Computed values

Within r2SCAN+rVV10, the reaction B-N-H* + Ti(NMe2)4 → B-N-Ti(NMe2)3* + HNMe2 (next cycle's ligand exchange; following N-H* + BCl3 → N-BCl2* + HCl and then N-BCl2* + NH3 → N-BCl(NH2)* + HCl and then N-BCl(NH2)* + NH3 → N-B(NH2)2* + HCl; the grafted B is bonded to one NH of the surface) on β-Si3N4(0001) with 6.0 NH2 and 6.0 NH per nm² (1.50 nm² cell) is found to have a highest occupied level of the slab (before the step, relative to vacuum) of -4.29 eV, a lowest unoccupied level of the slab (before the step, relative to vacuum) of -0.57 eV, a highest occupied level of the slab (after the step, with any gaseous product gone, relative to vacuum) of -4.30 eV and a lowest unoccupied level of the slab (after the step, with any gaseous product gone, relative to vacuum) of -1.19 eV.
Within ωB97X-D3(BJ), the gas-phase protolysis TiCpCl3 + N2H4 → Ti(NH2NH)CpCl2 + HCl is found to have a transition-state entropy at 298 K and 1 bar (relative to the separated reactants, singlet path, step 1 of 2) of -202.0 J/(mol K) and a zero-point contribution to the transition-state enthalpy (relative to the separated reactants, singlet path, step 1 of 2) of 5.6 kJ/mol.
dissociative electron ionisation of an isolated WCl2Br3 molecule giving neutral WClBr3, Cl⁺ and 2 outgoing electrons was studied in CCSD(T)//ωB97X-D3(BJ) (remark: not checked against measurements; some of this molecule's thresholds have a large triples correction), where its thermochemical threshold energy at 0 K equals 15.55 eV.
wurtzite ZnO with Ca replacing Zn at the 180° domain wall on (21-30) (IDB* wall with one kink per 2.5 unit cells, moving by kink propagation, q = 0, wall area per defect 89 Å²) was studied in LDA on r2SCAN+rVV10 geometries (remark: not checked against measurements), where its binding energy to the wall (positive if they attract) equals 0.099 eV and its size of its energy difference between the two domains equals 0.001 eV.
An O atom (bonded to 1 In, 1 Ga and 1 Zn; 3.35 Å from the defect) at an O vacancy with one H 2.1 Å away (charge -1; as H on metal; the missing O was bonded to 1 Ga and 2 Zn; the metals nearest to the vacant site are Zn at 1.4 Å, Ga at 1.6 Å, Zn at 2.8 Å, Zn at 3.4 Å and Zn at 3.6 Å) in amorphous InGaZnO4 was studied in HSE06 on r2SCAN geometries (remark: such values missed their lab check; a learned potential made the glass; metals trap two of the electrons, and in HSE06 such forms are almost never as stable as charge +1), where its quadrupole coupling C_Q of ¹⁷O equals 4.86 MHz.
Within r2SCAN-D4//ωB97X-D3(BJ), the gas-phase dissociative ionization e⁻ + SbCl3(py) → SbCl2(py)⁺ + Cl + 2 e⁻ (py: pyridine) (remark: not checked against measurements) is found to have a thermochemical threshold energy at 0 K of 9.45 eV.
the reaction H2* + Cl* → HCl* + H* on Si-terminated TaSi2(10-12) precovered with 9.2 Cl per nm² (cell cross-section 1.53 nm^2) was studied in rev-vdW-DF2 (remark: this method missed its lab check on clean surfaces' barriers; the layer has a lower arrangement that the search missed; the surface itself rearranges; may include a further rebuilding of the surface; the layer is metastable), where its energy of the transition state less that on the clean surface, both relative to the gas equals 1.30 eV.
the gas-phase ligand exchange Al(N(CH3)2)3 + Si2H6 → AlH(N(CH3)2)2 + CH3N(CH3)SiH2SiH3 was studied in transition-state theory with Eckart tunneling on PBE0-D3(BJ)//ωB97X-D3(BJ) (remark: not checked against measurements), where its log10 of the rate constant in cm³ molecule⁻¹ s⁻¹ (100 °C, high-pressure limit) equals -16.5, its log10 of the rate constant in cm³ molecule⁻¹ s⁻¹ (200 °C, high-pressure limit) equals -16.2, its log10 of the rate constant in cm³ molecule⁻¹ s⁻¹ (300 °C, high-pressure limit) equals -16.0 and its log10 of the rate constant in cm³ molecule⁻¹ s⁻¹ (400 °C, high-pressure limit) equals -15.8.
the product complex (PC) for TaH(CH3O)4 + H2 → TaH2(CH3O)3 + CH3OH (protolysis, gas phase) (singlet state) was studied in ωB97X-D3(BJ), where its H-O distance (bond that the reaction forms) equals 0.96 Å and its H-O Mayer bond order (bond that the reaction forms) equals 0.94.
An O atom (bonded to 3 In and 1 Zn; 3.06 Å from the defect) at an O vacancy (charge +2; the missing O was bonded to 2 In, 1 Ga and 1 Zn; nearest metals In at 2.1 Å, Zn at 2.3 Å, Ga at 2.5 Å, In at 2.7 Å and In at 3.4 Å) in amorphous multicomponent oxide with In, Ga and Zn cations in a mole ratio of 4:2:3 was studied in HSE06 on r2SCAN geometries (remark: such values missed their lab check; a learned potential made the glass), where its quadrupole coupling C_Q of ¹⁷O equals 2.51 MHz.
a free-standing Hf0.5Zr0.5O2 slab (parent phase: polar orthorhombic Pca21, orientation: (011), cation layers: 6) (1 × (F⁻ adsorbate on the positive side, substitutional F at an O site on the negative side) per 37 Å² cell, Hf and Zr occupying alternate planes, polar along c) was studied in r2SCAN+rVV10 (remark: not checked against measurements; the bare film is only metastable), where its energy change from the bare film (per pair of charges put on the faces, taking up HF and giving off H2O, negative if favorable) equals -4.252 eV and its change in ionisation energy from the bare film (from the bulk band edge, mean of both faces) equals 0.70 eV.
Within HISS, an N dangling bond (backed by three Ga) with O in place of the N near the interface of HfO2 on GaN(0001) (1.2 Å into the GaN from interface 2, the N face, (000-1), of GaN against HfO2) (remark: one site in one model; not checked against measurements) is found to have a passivation reaction energy (negative if exothermic) exchanging atoms with O2 molecules and N2 molecules (Fermi level at mid-gap of GaN) of -3.79 eV.